First-principles data

[PBE0@PBE] Cd2BeS2Se (P3m1): calculated direct gap E_g,dir = 2.568 eV
[DFT (LDA)] HfNI (R-3m): hole effective mass (harmonic mean over directions) = 0.528 m_0
[DFT-PBEsol] AlTaO4 (Pc, no. 7): min. NN distance for Al = 1.821 Å
[DFT-PBE] La3FeAl2O9 (P4/mmm, no. 123), -3% uniaxial deformation along [001]: a-axis lattice constant = 3.848 Å, lattice parameter c = 11.18 Å, ρ = 6.727 g/cc, average nearest-neighbor distance ⟨d_NN⟩ = 2.045 Å, d_min(O–first shell) = 1.839 Å, maximum distance from O to its first-shell neighbors = 1.924 Å
[PET-OMat-S (machine-learned potential)] KSbN2O8 (R-3, no. 148) (remark: without LO-TO splitting): highest phonon wavenumber at q = 0 (without LO–TO splitting) = 1319 cm^-1
[PBEsol+SOC] CdHgSeTe (Pmm2), -1% biaxial strain in the (001) plane: strain energy = 0.877 meV/atom, average of the two in-plane principal stresses (tension taken as positive) = -0.421 GPa
[BLYP] ZrTiO4 (P2/c, no. 13), (010) in-plane biaxial strain of +1% (remark: doubtful): hole effective mass (harmonic mean over directions) = 1.727 m_0
[rVV10] GeInSbTe4 (R3m): enthalpy of formation = -0.04 eV/atom